BiSbTe3 in No. 11 | PBE+D3(BJ) | lattice constant a 7.499 Å | lattice constant b 4.327 Å | lattice constant c 10.31 Å | density 7.296 g/cm³ | mean distance to the nearest neighbour 3.034 Å | β of the conventional cell 103.9 °
TaW2CN2 in Amm2, (010) surface, 17.6 Å film | DFT-PBE | work function 4.60 eV